Compound; Symmetry; Case; Method; Remark; ΔE_overall per atom removed [eV]
HfF4(100) surface; -; reaction Hf* + 4 F* + 4 CH3COOH(g) → Hf vacancy + Hf(CH3COO)4(g) + 4 HF(g) at a top Hf atom (originally bonded to 6 F), 1.52 nm² supercell; r2SCAN+rVV10; this method missed its lab check on which materials etch; 3.88
ZrF4(100) in the β phase; -; reaction Zr* + 4 F* + NMe3(g) → Zr vacancy + ZrF4(NMe3)(g) at a top Zr atom (originally bonded to 6 F), 1.54 nm² supercell; rev-vdW-DF2//r2SCAN+rVV10; not checked against measurements; 1.51
bixbyite-structure In2O3(111) fluorinated to 3.4 F per nm²; -; reaction In* + 3 F* + 2 Htfac(g) → In vacancy + InF(tfac)2(g) + 2 HF(g) (tfac = trifluoroacetylacetonate) at a top In atom (originally bonded to 3 O and 3 F), 1.78 nm² supercell; HSE06-D3(BJ)//r2SCAN+rVV10; r2SCAN+rVV10 missed its lab check on which materials etch; 4.90
bulk solid phase of CdF2; Fm-3m; etch reaction CdF2(s) + 2 Hacac(g) → Cd(acac)2(g) + 2 HF(g); r2SCAN+rVV10; -; 2.49
bulk solid phase of CaO; Fm-3m; etch reaction CaO(s) + 2 HCOOH(g) → Ca(HCOO)2(g) + H2O(g); HSE06-D3(BJ)//r2SCAN+rVV10; only r2SCAN+rVV10 has a lab check's verdict; 0.78
bulk solid phase of CuCl2; C2/m; etch reaction CuCl2(s) + H(Me2amd)(g) → CuCl(Me2amd)(g) + HCl(g) (Me2amd = N,N'-dimethylacetamidinate); rev-vdW-DF2//r2SCAN+rVV10; only r2SCAN+rVV10 has a lab check's verdict; 1.58
bulk ZnCl2; Pna21; etch reaction ZnCl2(s) + 2 H2O(g) → Zn(OH)2(g) + 2 HCl(g); RPBE//r2SCAN+rVV10; only r2SCAN+rVV10 has a lab check's verdict; 2.29
fluorine-terminated m-HfO2(-111) with a F surface density of 18.3 nm⁻²; -; "reaction Hf* + 4 F* + 2 Htfac(g) → Hf vacancy + HfF2(tfac)2(g) + 2 HF(g) (tfac = trifluoroacetylacetonate) at a top Hf atom (originally bonded to 6 F; already out on the surface, 6.3 Å from its lattice site), after surface restructuring, in a cell of 1.31 nm²"; RPBE//r2SCAN+rVV10; "r2SCAN+rVV10 missed its lab check on which materials etch; the surface has many rebuilt forms, and lower ones may exist; the surface is metastable, as it has a lower form"; 1.22
bulk solid phase of ZnF2; P42/mnm; etch reaction ZnF2(s) + Hdmae(g) → ZnF(dmae)(g) + HF(g) (dmae = 2-dimethylaminoethoxide); ωB97M-V//r2SCAN+rVV10; only r2SCAN+rVV10 has a lab check's verdict; 2.43
bare CuO(111); -; reaction Cu* + 2 HCl(g) + 2 NH3(g) → Cu vacancy holding 2 H + CuCl2(NH3)2(g) at a top Cu atom (originally bonded to 3 O), 1.39 nm² cell; RPBE//r2SCAN+rVV10; "not checked against measurements; another spin state is close in energy; its electronic state is in doubt; r2SCAN+rVV10 distorts this crystal's cell"; -2.18
5-coordinate surface site on α-AlF3(01-12); -; reaction Al* + 3 F* + 2 Hacnac(g) → Al vacancy + AlF(acnac)2(g) + 2 HF(g) (acnac = 4-iminopent-2-en-2-olate) at a top Al atom (originally bonded to 5 F), 1.92 nm² supercell; RPBE//r2SCAN+rVV10; r2SCAN+rVV10 missed its lab check on which materials etch; 2.93
LaF3(0001); -; reaction La* + 3 F* + 2 Hdmae(g) → La vacancy + LaF(dmae)2(g) + 2 HF(g) (dmae = 2-dimethylaminoethoxide) at a top La atom (originally bonded to 9 F), 1.33 nm² cell; r2SCAN+rVV10; this method missed its lab check on which materials etch; 6.57
CaF2(111); -; reaction Ca* + 2 F* + H2(g) → Ca vacancy + CaHF(g) + HF(g) at a top Ca atom (originally bonded to 7 F), 1.52 nm² cell; rev-vdW-DF2//r2SCAN+rVV10; r2SCAN+rVV10 missed its lab check on which materials etch; 8.15
bulk solid phase of MgF2; P42/mnm; etch reaction MgF2(s) + 2 NH3(g) → Mg(NH2)2(g) + 2 HF(g); rev-vdW-DF2//r2SCAN+rVV10; only r2SCAN+rVV10 has a lab check's verdict; 6.43
LaCl3(10-10) surface; -; reaction La* + 3 Cl* + 2 H2(g) → La vacancy + LaH2Cl(g) + 2 HCl(g) at a top La atom (originally bonded to 8 Cl), 1.96 nm² supercell; RPBE//r2SCAN+rVV10; r2SCAN+rVV10 missed its lab check on which materials etch; 6.89
bulk FeF3; R-3c; etch reaction FeF3(s) + HBr(g) → FeF2Br(g) + HF(g); HSE06-D3(BJ)//r2SCAN+rVV10; only r2SCAN+rVV10 has a lab check's verdict; 2.15
clean bixbyite Y2O3(111); -; reaction Y* + 3 HCl(g) + CH3CN(g) → Y vacancy holding 3 H + YCl3(CH3CN)(g) at a top Y atom (originally bonded to 5 O), 1.94 nm² supercell; rev-vdW-DF2//r2SCAN+rVV10; not checked against measurements; -1.39
MnCl2(10-14) surface; -; reaction Mn* + 2 Cl* + N2H4(g) → Mn vacancy + MnCl2(N2H4)(g) at a top Mn atom (originally bonded to 5 Cl), 1.58 nm² supercell; r2SCAN+rVV10; not checked against measurements; 1.65
six-coordinated surface site of ScF3(100); -; reaction Sc* + 3 F* + 3 HCOOH(g) → Sc vacancy + Sc(HCOO)3(g) + 3 HF(g) at a top Sc atom (originally bonded to 6 F), 1.62 nm² supercell; RPBE//r2SCAN+rVV10; "r2SCAN+rVV10 missed its lab check on which materials etch; includes a rearrangement of the surface; the vacancy's form may be peculiar to r2SCAN+rVV10"; 4.45
SnF4(001) surface; -; reaction Sn* + 4 F* + CH3COOH(g) → Sn vacancy + SnF3(CH3COO)(g) + HF(g) at a top Sn atom (originally bonded to 6 F), 1.65 nm² supercell; HSE06-D3(BJ)//r2SCAN+rVV10; r2SCAN+rVV10 missed its lab check on which materials etch; 3.74
amorphous SiO2 with 1.4 free OH per nm²; -; reaction Si* + 4 Htfac(g) → Si vacancy holding 4 H + Si(tfac)4(g) (tfac = trifluoroacetylacetonate) at a top Si atom (originally bonded to 4 O), 1.45 nm² cell; r2SCAN+rVV10; "this method missed its lab check on which materials etch; a state may be metastable; another Si also takes a fifth neighbour, which the equation doesn't show; one patch of a glass that a learned potential made; the site is in a strained three-membered ring; the surface is metastable, as it has a lower form"; -1.56
bulk BaF2; Fm-3m; etch reaction BaF2(s) + 2 HCOOH(g) → Ba(HCOO)2(g) + 2 HF(g); rev-vdW-DF2//r2SCAN+rVV10; only r2SCAN+rVV10 has a lab check's verdict; 3.42
GaF3(01-12) at its sixfold site; -; reaction Ga* + 3 F* + H(Me2amd)(g) → Ga vacancy + GaF2(Me2amd)(g) + HF(g) (Me2amd = N,N'-dimethylacetamidinate) at a top Ga atom (originally bonded to 6 F), 2.01 nm² cell; rev-vdW-DF2//r2SCAN+rVV10; r2SCAN+rVV10 missed its lab check on which materials etch; 2.95
PbF2(111) in the β phase; -; reaction Pb* + 2 F* + 2 Hacac(g) → Pb vacancy + Pb(acac)2(g) + 2 HF(g) at a top Pb atom (originally bonded to 7 F), 1.35 nm² supercell; rev-vdW-DF2//r2SCAN+rVV10; "r2SCAN+rVV10 missed its lab check on which materials etch; may include a rearrangement of the surface; the vacancy's form may be peculiar to r2SCAN+rVV10"; 3.13